According to DFT (r2SCAN), the 18 non-hydroxyl O atoms (those within 4 Å of the defect) at an O vacancy holding two H (charge +2; as one H on metal and a hydroxyl; the missing O was bonded to 1 In and 2 Ga; nearest metals Ga at 1.9 Å, Ga at 2.1 Å, In at 2.3 Å, Zn at 2.9 Å and Zn at 3.1 Å) in amorphous InGaZnO4 (remark: not checked against measurements; a learned potential made the glass; includes a lasting rearrangement of the glass; without the cell's charged background, about 0.2 eV higher per unit of positive charge) has an average initial-state O 1s core-level binding energy shift relative to the same atoms in the defect-free structure of 0.06 eV.
At the DFT (r2SCAN) level, the 12 O atoms (those within 4 Å of the defect) at an O vacancy (charge 0; the missing O was bonded to 1 In, 1 Ga and 2 Zn; nearest metals Zn at 1.5 Å, Ga at 1.7 Å, In at 1.9 Å, Zn at 2.6 Å and Zn at 3.6 Å) in amorphous In-Ga-Zn oxide (In:Ga:Zn = 2:1:2) (remark: not checked against measurements; a learned potential made the glass) shows an average initial-state O 1s core-level binding energy shift relative to the same atoms in the defect-free structure of -0.04 eV.
At the DFT (r2SCAN) level, the 12 O atoms (those within 4 Å of the defect) at interstitial H (charge -1; as H on metal; nearest metals Zn at 1.6 Å, In at 2.3 Å, In at 2.5 Å, Zn at 2.8 Å and In at 3.1 Å) in amorphous In-Zn oxide (In:Zn = 1:2) (remark: not checked against measurements; a learned potential made the glass; the structure isn't a minimum in HSE06; usually not the lowest form at this charge; includes a lasting rearrangement of the glass; without the cell's charged background, about 0.2 eV higher per unit of positive charge) shows an average initial-state O 1s core-level binding energy shift relative to the same atoms in the defect-free structure of 0.00 eV.
According to PBEsol on HSE06 geometries, the model's 15 O atoms bonded to four Hf in the amorphous HfO2 in a stack of HfO2-covered GaAs(110) (remark: atoms' shifts narrowly missed their lab check; one small model of the interface) has an average O 1s binding-energy shift in the initial-state approximation, referenced to the mean of the oxygen atoms inside the amorphous HfO2 of 0.19 eV, an initial-state O 1s XPS shift (minimum, referenced to the average peak position inside the amorphous HfO2 film) of -0.32 eV and a max. initial-state O 1s BE shift (vs. mean BE inside the a-HfO2) of 0.49 eV.
At the DFT (r2SCAN) level, the 10 non-hydroxyl O atoms (those within 4 Å of the defect) at interstitial H (charge +1; as a hydroxyl; nearest metals Zn at 2.4 Å, In at 2.6 Å, Zn at 2.6 Å, Ga at 2.7 Å and In at 2.8 Å) in amorphous In-Ga-Zn oxide (In:Ga:Zn = 2:1:1) (remark: not checked against measurements; a learned potential made the glass; includes a lasting rearrangement of the glass; without the cell's charged background, about 0.2 eV higher per unit of positive charge) shows an average initial-state O 1s core-level binding energy shift relative to the same atoms in the defect-free structure of -0.15 eV.
At the DFT (r2SCAN) level, the 96 O atoms in a-InGaZnO (In:Ga:Zn = 1:3:2) (defect-free, quenched sample 2) (remark: not checked against measurements; a learned potential made the glass) shows an O 1s XPS binding energy shift from the all-O average (initial-state approximation, mean of the 27 sites bonded to 2 Ga and 1 Zn) of 0.04 eV, an O 1s XPS binding energy shift from the all-O average (initial-state approximation, mean of the 4 sites bonded to 2 Ga and 2 Zn) of 0.47 eV, a mean initial-state 1s binding energy of the 5 O atoms bound to 3 Ga minus that of all O atoms of 0.50 eV, an O 1s XPS binding energy shift from the all-O average (initial-state approximation, mean of the 6 sites bonded to 1 Ga and 2 Zn) of -0.38 eV, an O 1s XPS binding energy shift from the all-O average (initial-state approximation, mean of the 5 sites bonded to 2 In and 1 Ga) of -0.37 eV and a mean initial-state O 1s BE of the 3 atoms with a first shell of 2 In, 1 Ga and 1 Zn minus that of all O atoms of 0.21 eV.
At the PBEsol on HSE06 geometries level, the model's 13 O atoms bonded to three Zn and one In in the amorphous InGaZn4O7 in a stack of a-HfO2 on a-InGaZn4O7 (remark: atoms' shifts narrowly missed their lab check; one small model of the interface) shows an average O 1s binding-energy shift in the initial-state approximation, referenced to the mean of the oxygen atoms inside the amorphous InGaZn4O7 of -0.09 eV, an initial-state O 1s XPS shift (minimum, referenced to the average peak position inside the amorphous InGaZn4O7 film) of -0.49 eV and a max. initial-state O 1s BE shift (vs. mean BE inside the a-InGaZn4O7) of 0.40 eV.
According to PBEsol on HSE06 geometries, the model's 11 O atoms bonded to two Ga and one Zn in the amorphous InGa3Zn2O8 in a stack of a-Al2O3 on a-InGa3Zn2O8 (remark: atoms' shifts narrowly missed their lab check; one small model of the interface) has an average O 1s binding-energy shift in the initial-state approximation, referenced to the mean of the oxygen atoms inside the amorphous InGa3Zn2O8 of -0.05 eV, an initial-state O 1s XPS shift (minimum, referenced to the average peak position inside the amorphous InGa3Zn2O8 film) of -0.56 eV and a max. initial-state O 1s BE shift (vs. mean BE inside the a-InGa3Zn2O8) of 0.77 eV.
According to DFT (r2SCAN), the 12 non-hydroxyl O atoms (those within 4 Å of the defect) at interstitial H (charge -1; as a hydroxyl; nearest metals In at 2.3 Å, In at 2.5 Å, Zn at 2.5 Å, In at 2.6 Å and In at 2.8 Å) in a-InGaZnO (In:Ga:Zn = 4:2:3) (remark: not checked against measurements; a learned potential made the glass; metals trap two of the electrons, and in HSE06 such forms are almost never as stable as charge +1; without the cell's charged background, about 0.2 eV higher per unit of positive charge) has an average initial-state O 1s core-level binding energy shift relative to the same atoms in the defect-free structure of 0.07 eV.
At the DFT (r2SCAN) level, the 21 non-hydroxyl O atoms (those within 4 Å of the defect) at an O vacancy holding two H (charge +2; as one H on metal and a hydroxyl; the missing O was bonded to 1 In and 2 Ga; nearest metals Ga at 1.6 Å, Ga at 2.0 Å, In at 2.6 Å, Ga at 3.2 Å and Ga at 3.3 Å) in a-InGaZnO (In:Ga:Zn = 1:4:1) (remark: not checked against measurements; a learned potential made the glass; without the cell's charged background, about 0.2 eV higher per unit of positive charge) shows an average initial-state O 1s core-level binding energy shift relative to the same atoms in the defect-free structure of 0.09 eV.
According to PBEsol on HSE06 geometries, the model's 42 O atoms bonded to three Hf in the amorphous HfO2 in a stack of a-HfO2 on a-Al2O3 (remark: atoms' shifts narrowly missed their lab check; one small model of the interface) has an average O 1s binding-energy shift in the initial-state approximation, referenced to the mean of the oxygen atoms inside the amorphous HfO2 of -0.01 eV, an initial-state O 1s XPS shift (minimum, referenced to the average peak position inside the amorphous HfO2 film) of -0.41 eV and a max. initial-state O 1s BE shift (vs. mean BE inside the a-HfO2) of 0.65 eV.
According to DFT (r2SCAN), the 11 O atoms (those within 4 Å of the defect) at an O vacancy (charge +2; the missing O was bonded to 3 Ga; nearest metals Ga at 2.5 Å, Ga at 2.7 Å, Ga at 3.3 Å, Zn at 3.3 Å and Zn at 3.4 Å) in a-InGaZnO (In:Ga:Zn = 1:2:1) (remark: not checked against measurements; a learned potential made the glass; includes a lasting rearrangement of the glass; without the cell's charged background, about 0.2 eV higher per unit of positive charge) has an average initial-state O 1s core-level binding energy shift relative to the same atoms in the defect-free structure of 0.18 eV.
At the DFT (r2SCAN) level, the 17 O atoms (those within 4 Å of the defect) at an O vacancy holding two H (charge 0; as two H on metals; the missing O was bonded to 4 In; nearest metals In at 2.1 Å, In at 2.2 Å, In at 2.3 Å, In at 2.3 Å and In at 3.4 Å) in amorphous In-Ga-Zn oxide (In:Ga:Zn = 10:1:1) (remark: not checked against measurements; a learned potential made the glass) shows an average initial-state O 1s core-level binding energy shift relative to the same atoms in the defect-free structure of 0.02 eV.
According to DFT (r2SCAN), the 12 O atoms (those within 4 Å of the defect) at an O vacancy (charge 0; the missing O was bonded to 2 In, 1 Ga and 1 Zn; nearest metals Ga at 1.6 Å, In at 1.7 Å, Zn at 2.1 Å, In at 2.5 Å and In at 3.5 Å) in a-InGaZnO (In:Ga:Zn = 2:3:1) (remark: not checked against measurements; a learned potential made the glass) has an average initial-state O 1s core-level binding energy shift relative to the same atoms in the defect-free structure of 0.04 eV.
According to DFT (r2SCAN), the 12 non-hydroxyl O atoms (those within 4 Å of the defect) at interstitial H (charge +1; as a hydroxyl; nearest metals In at 2.6 Å, In at 2.6 Å, In at 2.7 Å, In at 3.1 Å and In at 3.3 Å) in a-InGaZnO (In:Ga:Zn = 3:1:2) (remark: not checked against measurements; a learned potential made the glass; without the cell's charged background, about 0.2 eV higher per unit of positive charge) has an average initial-state O 1s core-level binding energy shift relative to the same atoms in the defect-free structure of 0.06 eV.
According to DFT (r2SCAN), the 13 non-hydroxyl O atoms (those within 4 Å of the defect) at interstitial H (charge -1; as a hydroxyl; nearest metals Zn at 2.0 Å, Zn at 2.2 Å, Zn at 2.6 Å, In at 2.6 Å and Zn at 2.7 Å) in amorphous InZnO_x (In/Zn = 1/3) (remark: not checked against measurements; a learned potential made the glass; it may ionize in a larger cell; metals trap two of the electrons, and in HSE06 such forms are almost never as stable as charge +1; without the cell's charged background, about 0.2 eV higher per unit of positive charge) has an average initial-state O 1s core-level binding energy shift relative to the same atoms in the defect-free structure of -0.15 eV.
According to PBEsol on HSE06 geometries, the model's 2 O atoms bonded to two Ga and one In in the amorphous In3GaZn2O8 in a stack of a-HfO2 on a-In3GaZn2O8 (remark: atoms' shifts narrowly missed their lab check; one small model of the interface) has an average O 1s binding-energy shift in the initial-state approximation, referenced to the mean of the oxygen atoms inside the amorphous In3GaZn2O8 of 0.18 eV, an initial-state O 1s XPS shift (minimum, referenced to the average peak position inside the amorphous In3GaZn2O8 film) of 0.03 eV and a max. initial-state O 1s BE shift (vs. mean BE inside the a-In3GaZn2O8) of 0.34 eV.
According to DFT (r2SCAN), the 14 O atoms (those within 4 Å of the defect) at an O vacancy holding one H (charge +1; as H on metal; the missing O was bonded to 2 In and 2 Zn; nearest metals Zn at 2.0 Å, In at 2.1 Å, In at 2.4 Å, Zn at 2.6 Å and Zn at 3.1 Å) in a-InGaZnO (In:Ga:Zn = 3:1:1) (remark: not checked against measurements; a learned potential made the glass; without the cell's charged background, about 0.2 eV higher per unit of positive charge) has an average initial-state O 1s core-level binding energy shift relative to the same atoms in the defect-free structure of 0.13 eV.
At the DFT (r2SCAN) level, the 13 non-hydroxyl O atoms (those within 4 Å of the defect) at interstitial H (charge +1; as a hydroxyl; nearest metals In at 2.4 Å, Ga at 2.5 Å, In at 2.6 Å, Ga at 3.0 Å and Ga at 3.4 Å) in amorphous InGaO_x (In/Ga = 1/5) (remark: not checked against measurements; a learned potential made the glass; without the cell's charged background, about 0.2 eV higher per unit of positive charge) shows an average initial-state O 1s core-level binding energy shift relative to the same atoms in the defect-free structure of 0.10 eV.
At the DFT (r2SCAN) level, the 12 O atoms (those within 4 Å of the defect) at an O vacancy (charge 0; the missing O was bonded to 3 Ga; nearest metals Ga at 1.5 Å, Ga at 1.9 Å, Ga at 2.5 Å, Ga at 3.1 Å and Ga at 3.5 Å) in amorphous Ga-Zn oxide (Ga:Zn = 5:1) (remark: not checked against measurements; a learned potential made the glass) shows an average initial-state O 1s core-level binding energy shift relative to the same atoms in the defect-free structure of -0.16 eV.
At the DFT (r2SCAN) level, the 13 non-hydroxyl O atoms (those within 4 Å of the defect) at interstitial H (charge +1; as a hydroxyl; nearest metals Ga at 2.3 Å, Ga at 2.4 Å, Ga at 2.6 Å, Zn at 2.7 Å and In at 2.7 Å) in a-InGaZnO (In:Ga:Zn = 2:2:1) (remark: not checked against measurements; a learned potential made the glass; without the cell's charged background, about 0.2 eV higher per unit of positive charge) shows an average initial-state O 1s core-level binding energy shift relative to the same atoms in the defect-free structure of 0.09 eV.
According to DFT (r2SCAN), the 10 O atoms (those within 4 Å of the defect) at an O vacancy (charge +2; the missing O was bonded to 1 Ga and 3 Zn; nearest metals Zn at 2.1 Å, Zn at 2.2 Å, Zn at 2.3 Å, Ga at 2.4 Å and Zn at 3.5 Å) in amorphous GaZnO_x (Ga/Zn = 1/5) (remark: not checked against measurements; a learned potential made the glass; includes a lasting rearrangement of the glass; without the cell's charged background, about 0.2 eV higher per unit of positive charge) has an average initial-state O 1s core-level binding energy shift relative to the same atoms in the defect-free structure of 0.29 eV.
According to DFT (r2SCAN), the 11 non-hydroxyl O atoms (those within 4 Å of the defect) at interstitial H (charge -1; as a hydroxyl; nearest metals In at 2.2 Å, Zn at 2.4 Å, Zn at 2.5 Å, In at 2.5 Å and In at 2.9 Å) in a-InGaZnO (In:Ga:Zn = 5:1:6) (remark: not checked against measurements; a learned potential made the glass; metals trap two of the electrons, and in HSE06 such forms are almost never as stable as charge +1; includes a lasting rearrangement of the glass; without the cell's charged background, about 0.2 eV higher per unit of positive charge) has an average initial-state O 1s core-level binding energy shift relative to the same atoms in the defect-free structure of 0.06 eV.
At the DFT (r2SCAN) level, the 11 O atoms (those within 4 Å of the defect) at interstitial H (charge -1; as H on metal; nearest metals Zn at 1.7 Å, In at 1.8 Å, In at 3.1 Å, Zn at 3.1 Å and In at 3.3 Å) in amorphous InZnO_x (In/Zn = 1/1) (remark: not checked against measurements; a learned potential made the glass; usually not the lowest form at this charge; includes a lasting rearrangement of the glass; without the cell's charged background, about 0.2 eV higher per unit of positive charge) shows an average initial-state O 1s core-level binding energy shift relative to the same atoms in the defect-free structure of -0.03 eV.
According to PBEsol on HSE06 geometries, the model's 4 O atoms bonded to three Hf and one Zn in the amorphous HfO2 in a stack of a-HfO2 on a-InGa3Zn2O8 (remark: atoms' shifts narrowly missed their lab check; one small model of the interface; includes this model's interface dipole) has an average O 1s binding-energy shift in the initial-state approximation, referenced to the mean of the oxygen atoms inside the amorphous InGa3Zn2O8 of -0.50 eV, an initial-state O 1s XPS shift (minimum, referenced to the average peak position inside the amorphous InGa3Zn2O8 film) of -0.59 eV and a max. initial-state O 1s BE shift (vs. mean BE inside the a-InGa3Zn2O8) of -0.36 eV.
At the DFT (r2SCAN) level, the 12 non-hydroxyl O atoms (those within 4 Å of the defect) at interstitial H (charge -1; as a hydroxyl; nearest metals Zn at 2.6 Å, In at 2.7 Å, In at 2.8 Å, Zn at 2.9 Å and In at 3.1 Å) in amorphous InZnO_x (In/Zn = 2/1) (remark: not checked against measurements; a learned potential made the glass; it may ionize in a larger cell; metals trap two of the electrons, and in HSE06 such forms are almost never as stable as charge +1; without the cell's charged background, about 0.2 eV higher per unit of positive charge) shows an average initial-state O 1s core-level binding energy shift relative to the same atoms in the defect-free structure of -0.13 eV.
According to PBEsol on HSE06 geometries, the model's 3 O atoms bonded to five Y in the amorphous Y2O3 in a stack of a-Y2O3 on a-SiO2 (remark: atoms' shifts narrowly missed their lab check; one small model of the interface) has an average O 1s binding-energy shift in the initial-state approximation, referenced to the mean of the oxygen atoms inside the amorphous Y2O3 of 0.17 eV, an initial-state O 1s XPS shift (minimum, referenced to the average peak position inside the amorphous Y2O3 film) of 0.03 eV and a max. initial-state O 1s BE shift (vs. mean BE inside the a-Y2O3) of 0.31 eV.
At the PBEsol on r2SCAN geometries level, the model's 2 O atoms bonded to three Mo and two Hf in the monoclinic HfO2(010) in a stack of Mo(110)–monoclinic HfO2(010)–Mo(110) junction with O added at an areal density of 5.6 nm⁻² (remark: atoms' shifts narrowly missed their lab check; one small model of the interface; the shift's zero is unsure by a few tenths of an eV) shows an average initial-state O 1s BE shift vs. the mean BE in m-HfO2(010) at 3–5.5 Å from the metal of 0.65 eV, an O 1s ΔBE (initial state, minimum, ref. mean BE in m-HfO2(010) at 3–5.5 Å from the metal) of 0.64 eV and a maximum initial-state O 1s core-level shift relative to the mean line in monoclinic HfO2(010) at 3 to 5.5 Å from the metal of 0.66 eV.
At the PBEsol on HSE06 geometries level, the model's 8 O atoms bonded to four Hf in the amorphous HfO2 in a stack of Al-doped HfO2/SiO2 on Si(001) (remark: atoms' shifts narrowly missed their lab check; one small model of the interface; includes this model's interface dipole) shows an initial-state ⟨ΔBE⟩ of O 1s vs. the interior average of the amorphous SiO2 on top of the channel of 0.56 eV, a minimum initial-state O 1s core-level shift relative to the mean binding energy inside the amorphous SiO2 on the top surface of the channel of 0.25 eV and a maximum initial-state O 1s core-level shift relative to the mean line inside the amorphous SiO2 on the upper face of the channel of 0.68 eV.
At the DFT (r2SCAN) level, the 13 O atoms (those within 4 Å of the defect) at an O vacancy (charge 0; the missing O was bonded to 1 In, 1 Ga and 2 Zn; nearest metals Ga at 1.7 Å, In at 1.9 Å, Zn at 2.0 Å, Zn at 2.6 Å and Ga at 2.8 Å) in a-InGaZnO (In:Ga:Zn = 2:1:3) (remark: not checked against measurements; a learned potential made the glass; it may ionize in a larger cell) shows an average initial-state O 1s core-level binding energy shift relative to the same atoms in the defect-free structure of -0.12 eV.
At the DFT (r2SCAN) level, the 12 O atoms (those within 4 Å of the defect) at an O vacancy holding one H (charge +1; as H on metal; the missing O was bonded to 4 In; nearest metals In at 2.0 Å, In at 2.4 Å, In at 2.5 Å, In at 2.6 Å and In at 3.2 Å) in amorphous InGaO_x (In/Ga = 3/1) (remark: not checked against measurements; a learned potential made the glass; without the cell's charged background, about 0.2 eV higher per unit of positive charge) shows an average initial-state O 1s core-level binding energy shift relative to the same atoms in the defect-free structure of 0.05 eV.
At the DFT (r2SCAN) level, the 16 O atoms (those within 4 Å of the defect) at an O vacancy holding one H (charge -1; as H on metal; the missing O was bonded to 3 In; nearest metals In at 1.7 Å, In at 1.9 Å, In at 2.4 Å, Ga at 3.4 Å and In at 3.4 Å) in amorphous InGaO_x (In/Ga = 1/1) (remark: not checked against measurements; a learned potential made the glass; metals trap two of the electrons, and in HSE06 such forms are almost never as stable as charge +1; without the cell's charged background, about 0.2 eV higher per unit of positive charge) shows an average initial-state O 1s core-level binding energy shift relative to the same atoms in the defect-free structure of -0.05 eV.